Simulation summary

## N_O defect in a-In-Ga-Zn-O with a cation ratio of In:Ga:Zn = 5:1:6, O site originally coordinated by Ga (1.84 Å) and two In (2.06, 2.16 Å), E_F at the CBM, referenced to ½N₂ and ½O₂
HISS results
remark: a learned potential made the glass; not checked against measurements, and a related check on crystals missed; one site in one model
formation energy in charge state +1: 6.41 eV
formation energy in charge state -1: 3.70 eV

## dissociative electron attachment to gas-phase RhCl(CO) yielding Cl⁻ and Rh(CO)
PBE0-D3(BJ)//ωB97X-D3(BJ) results
remark: not checked against measurements; a ground state's spin is unsure
E_th (thermochemical, 0 K): -0.12 eV

## indium zinc oxide (amorphous, 1 In per 3 Zn), Zn atom (bonded to 5 O; 2.73 Å from the defect) at an O vacancy holding two H (charge +2; as one H on metal and a hydroxyl; the missing O was bonded to 1 In and 3 Zn; nearest metals Zn at 1.9 Å, Zn at 1.9 Å, In at 2.4 Å, Zn at 2.5 Å and Zn at 3.0 Å)
HSE06 on r2SCAN geometries results
remark: such values missed their lab check; a learned potential made the glass
zinc-67 quadrupolar coupling C_Q: -29.1 MHz

## gas-phase dissociation SiCl2(OSiMe3)⁺ → SiCl(OSiMe3) + Cl⁺
ωB97M-V//ωB97X-D3(BJ) results
remark: not checked against measurements
fragmentation energy at 0 K: 8.79 eV

## rutile SnO2 (P42/mnm), vacancy of Sn, charge -2, spin 1, about Ci symmetry, nucleus: Sn with 6 O at 1.97 to 2.11 Å, 3.41 Å from the atom with the most spin, mean of 2 alike
PBEsol on HSE06 geometries results
remark: this charge is never the stable one
Voronoi spin population of the atom: -0.001 electrons

## an O vacancy holding one H in amorphous In-Ga oxide (In:Ga = 3:1), charge -1, with H bonded to Ga at 1.65 Å, In at 1.93 Å, and 2.46 Å from the nearest O
r2SCAN results
remark: a learned potential made the glass; this method's wavenumbers just missed their lab check
frequency of the highest harmonic H mode: 1674 1/cm
q_Bader(H): -0.43 e

## one N atom replacing one O atom in amorphous In-Zn oxide (In:Zn atomic ratio 1:2), O site with d(O–Zn) = 2.00, 2.09 Å and d(O–In) = 2.08, 2.09 Å in the defect-free cell, ε_F at CBM, μ = ½E(N₂) and ½E(O₂)
r2SCAN results
remark: a learned potential made the glass; not checked against measurements, and a related check on crystals missed; one site in one model; may include the glass's own relaxation
formation energy in charge state +1: 4.66 eV
formation energy in charge state -1: 4.30 eV

## the Σ7 (21-30) twin boundary in WC-type TaN
PBEsol results
remark: not checked against measurements; a lower structure may exist
work of separation of the interface: 5.13 J/m²

## bare Au(111), ordered monolayer of the thiol C2H6S (R-SH → RS* + ½ H2, R = ethyl), 3.92 molecules per nm², 2 per cell
BEEF-vdW on rev-vdW-DF2 geometries results
remark: not checked against measurements; without the metal adatoms that real thiolates bind; without the herringbone reconstruction
per-molecule reaction energy ΔE_r (from the uncoated surface and gaseous reactant, ΔE_r < 0 favorable): -0.18 eV

## product complex of the gas-phase oxygen transfer Ir(MeCp) + N2O → IrO(MeCp) + N2, triplet spin state
ωB97X-D3(BJ) results
α minus β electron population on the first reactant's atoms: 1.01

## HfO₂:Gd (Pca2₁, 6.25% cation-site substitution, 1.56% of O sites vacant for charge balance), (001) layer biaxially strained by -3%, one Hf₃₀Gd₂O₆₃ quasirandom cell, no configurational averaging
r2SCAN+rVV10 results
effective coordination number (ECN) of Gd: 6.3
average bond length of Gd: 2.269 Å
effective coordination number (ECN) of Hf: 6.7
average bond length of Hf: 2.106 Å
effective coordination number (ECN) of O: 3.4
average bond length of O: 2.109 Å

## amorphous organosilicate dielectric (SiCOH) averaging 0.33 methyl groups per silicon atom (simulated as Si₃₀C₁₀O₅₅H₃₀), reaction Si-O + HCl → Si-Cl + H-O of one molecule with one Si-O bond, single typical site: bond length 1.63 Å, Si under attack with 3 O and 1 C neighbors, departing O with 2 Si neighbors and a bond angle of 144°
PBE0-D3(BJ) on r2SCAN+rVV10 geometries results
remark: the glass is a bond-switching model; the highest of 2 saddles
calculated E_g (Γ point, TS): 6.81 eV

## h-BN (P63/mmc), Rh on B's site
DD-RSH-CAM results
remark: less sure for a partly filled d or f shell
(1+/0) defect level above the top of the valence band: 1.83 eV
donor ionization energy (1+/0): 4.90 eV
acceptor ionization energy (0/1−): 4.45 eV
(0/1−) defect level below the bottom of the conduction band: 2.28 eV
(1−/2−) defect level above the top of the valence band: 5.38 eV
(1−/2−) defect level below the bottom of the conduction band: 1.35 eV

## Cu2O(100) with 5.6 bridging OH per nm² (a model of copper's native oxide), reaction O-H* + HfCl4 → O-HfCl3* + HCl at a full inhibitor layer of 3-hexyne (bound by hexyne + H* → C6H11*; 2.8 per nm²), 1.43 nm² cell, gas at 10 Pa
transition-state theory on r2SCAN+rVV10 results
remark: not checked against measurements; a higher saddle may lie on the way; an unconfirmed saddle; the rate leaves out the wait in a deeper state, so may be far too fast; with estimated vibrations
log10 A (s⁻¹), reaction from the adsorbed state, 250 °C: 13.1
base-10 logarithm of the reactive sticking coefficient, 250 °C: 0.0

## amorphous Al₂O₃ with 7.2 OH/nm², reaction C4H11O3Si* + H* → C4H10 + H2O3Si* at a full inhibitor layer of butyltrihydroxysilane (bound by Si(nBu)(OH)3 + OH* → SiC4H11O3* + H2O; 3.6 per nm²), supercell area of 1.11 nm²
transition-state theory on r2SCAN+rVV10 results
remark: this method missed its lab check on layers' densities and losses; a higher saddle may lie on the way; one patch of a glass that a learned potential made; the slab has a lower form
Arrhenius activation energy in the forward direction at 250 °C: 1.86 eV
forward log10 A (A in s⁻¹, 250 °C): 12.7
common logarithm of the forward-reaction rate coefficient in s⁻¹ at 250 °C: -5.3
log10(k_rev/s⁻¹) at 250 °C: -10.9

## entrance-channel complex of the gas-phase HfCl₄ + CH₃ → HfCl₃ + CH₃Cl abstraction, S = 1/2
ωB97X-D3(BJ) results
relative entropy at 298 K and 1 bar (vs. separated reactants): -119.5 J/(mol K)
Hf–C bond length (additional bond between the reactants): 2.89 Å
MBO(Hf–C) for the additional bond between reactants 1 and 2: 0.27
Σq_Hirshfeld (atoms of reactant 1): -0.12 e
α minus β electron population on the first reactant's atoms: 0.17

## breaking of the Ge-Si bond in a cluster model of SiGe, Ge(SiH₃)(OH)₂-SiH₃, on reaction with H₂F₃⁻ in the aqueous phase, 1 M etchant, +3 explicit H2O, direct reaction, no adduct formed
ωB97M-V/SMD//B3LYP-D4 results
remark: this method missed its lab check
electronic energy of the reactant complex relative to the isolated reactants: -49.3 kJ mol⁻¹
electronic energy of the first transition state relative to the separated reactants (Ge-F forms, Ge-Si breaks and H transfer): 71.4 kJ/mol
ΔE_elec(separated reactants → IM, bond cleaved, new group on the centre): 70.9 kJ mol⁻¹
electronic energy ΔE of the second TS (transfer of 2 H) measured from the separated reactants: 88.3 kJ mol⁻¹
product complex (PC) electronic energy relative to infinitely separated reactants: -86.0 kJ mol⁻¹

## 1 ML pseudomorphic Pd/Mo(110)
r2SCAN+rVV10 results
remark: the added element's arrangement is assumed
mean d-band energy of surface-layer Pd relative to the Fermi energy: -2.57 eV

## C interstitial at the (112)[11̄0] symmetric tilt GB in θ-CuAl₂, areal solute density 1/0.83 nm⁻²
RPBE results
remark: not checked against measurements; the fracture surfaces are metastable
solute-induced change in the work of separation per solute atom in the Rice-Wang model, lowest-energy site on either fracture surface (negative = embrittling): 0.01 eV

## Nb,N-codoped polar orthorhombic HfO₂ (Pca2₁) with Nb on 3.12% of cation sites and N on 1.56% of anion sites, unstressed, disorder represented by a single Hf₃₁NbO₆₃N quasirandom cell
LDA results
mean strain-clamped static permittivity, electronic plus ionic: 21.7
clamped static relative permittivity along a (long axis): 19.3
low-frequency dielectric constant along [010], clamped cell: 24.0
clamped static relative permittivity along the polar axis c: 21.7

## gaseous BOF, name: fluorooxoboron
ωB97X-D3(BJ) results
stockholder (Hirshfeld) charge on B: 0.46 e
stockholder (Hirshfeld) charge on O: -0.38 e
stockholder (Hirshfeld) charge on F: -0.09 e

## aqueous SiH₂(SiH₃)-SiH₃ + H2O reaction assisted by NH₃ (Si–Si cleavage in a cluster model of silicon), with 3 extra explicit water molecules and 1 M etchant, via an associative route
LC-ωPBE-D3(BJ)/SMD//B3LYP-D4 results
remark: this method missed its lab check
free energy of the product complex with respect to the isolated reactants at 25 °C: -33.7 kJ mol⁻¹

## gaseous Ta(OMe)5
PBE0-D3(BJ) results
μ: 0.89 D
HOMO eigenvalue: -7.66 eV
calculated HOMO–LUMO gap: 7.36 eV
E_ZPE: 549.5 kJ mol⁻¹
absolute entropy at 298 K (standard state): 581 J/(mol K)
wavenumber of the strongest IR-active mode in the harmonic approximation: 1147 1/cm

## one W atom on free-standing pristine monolayer WSe₂ in the 1H phase, under 6% biaxial tension, at the saddle point for penetration through the sheet
r2SCAN+rVV10 results
E_def of the sheet: 5.58 eV

## γ-titanium monohydride (P4₂/mmc), crystal structure from r2SCAN
LAK results
remark: the lattice has imaginary phonons at 295 K in one or more functionals
product of bulk resistivity and electron mean free path for current along a, with constant mean free path: 25.8 ×10⁻¹⁶ Ω m²
ρ₀λ product along c (constant mean free path approximation): 8.52 ×10⁻¹⁶ Ω m²
ρλ (constant λ, from direction-averaged σ): 15.4 ×10⁻¹⁶ Ω m²

## Cl at the Σ13 (510)[001] symmetric tilt grain boundary in fcc Cu, 1.02 solute atoms per nm²
RPBE results
remark: the same calculation in r2SCAN missed its lab check
segregation energy at the most stable site, relative to the most stable site in bulk Cu (negative = bound): -1.19 eV

## the aqueous cleavage of the Sn-O bond of Sn(OH)3-OIn(OH)2(H2O) (a cluster model of an oxide of In, Ga, Zn or Sn, such as IGZO or ITO) by OH⁻, 3 further explicit waters, etchant at 1 mol/L, hydrolysis
LC-ωPBE-D3(BJ)/SMD//B3LYP-D4 results
remark: this method missed its lab check; the metal has fewer neighbors than in many solids, so may react far more easily than its film; the metal may hold too few waters; ωB97M-V's barriers on metals are below measured ones; forms with a further bridge, which can be much lower, were left out
ΔG‡(25 °C, largest rise from reactants or any earlier minimum): 39.7 kJ mol⁻¹
log10(k_Eyring/s⁻¹) per bond at 25 °C with 1 mol/L etchant: 5.8

## polar orthorhombic (Pca21) HfO2, clamped to the polar phase's (011) plane at -3% biaxial strain, in its own lowest orientation
r2SCAN+rVV10 results
remark: not checked against measurements
film energy relative to the polar orthorhombic phase (Pca2_1) film: 0.0 meV per formula unit

## gas-phase reaction of MoBr₄ with NH₃ giving the oxidative-addition product MoH(NH₂)Br₄
PW6B95-D3(BJ)//ωB97X-D3(BJ) results
remark: the same calculation in ωB97M-V missed its lab check on transition metals' reaction enthalpies
enthalpy change from reactants to products at 298 K: 101.3 kJ mol⁻¹

## Ge(100)-(2×1), with one OH and one H on each dimer, and every OH on the same side of the row, etch step (*Ge)2(*GeH)Ge(OH) + HCl(g) → (*Ge)2(*GeH)GeCl + H2O(g) (HCl replacing OH), at the Ge that starts bonded to O at 1.80, Ge at 2.44, Ge at 2.45 and Ge at 2.52 Å, whose 1.80 Å bond breaks, 1.28 nm² cell
r2SCAN+rVV10 results
remark: the saddle covers only a later part of the step
zero-point correction to the activation barrier (from the start of the path): 0.02 eV
ZPE(TS) − ZPE(separated reactants): 0.15 eV

## Hf₀.₅Zr₀.₅O₂:Sc (Pca2₁, 6.25% cation-site substitution, 1.56% of O sites vacant for charge balance), -2% biaxial strain relative to the polar phase's (001) plane, lowest-energy orientation for this phase, one Hf₁₅Zr₁₅Sc₂O₆₃ SQS cell
LDA results
remark: not checked against measurements
shortest edge length of the pseudo-cubic unit cell: 4.896 Å
intermediate pseudocubic lattice parameter: 5.083 Å
longest edge of the pseudocubic cell: 5.212 Å

## adsorbate-free monoclinic WO₃(001) surface, ordered monolayer of the alcohol C10H5F17O (R-OH → RO* + H*, R = 1H,1H,2H,2H-perfluorodecyl, H* on a surface anion), 1.84 × 10¹⁴ molecules/cm², 1 per cell
rev-vdW-DF2 results
remark: this kind of calculation missed its lab check; protons moved, so the layer isn't quite the equation's product
ML thickness (top atom of uncoated substrate to top atom of film, leaving out H): 7.5 Å